Computed values

Calculations on hydrogen transfer from adsorbed CH2N to the Si-terminated (10-11) surface of hexagonal MoSi2 to form adsorbed HCN with harmonic transition-state theory on rev-vdW-DF2 (remark: this method missed its lab check on barriers) yield a log10 of the forward rate constant in s⁻¹ (200 °C) of 6.2, a log10 of the forward rate constant in s⁻¹ (300 °C) of 7.4, a log10 of the forward rate constant in s⁻¹ (400 °C) of 8.3 and a log10 of the backward rate constant in s⁻¹ (300 °C, per site at unit coverages) of 4.9.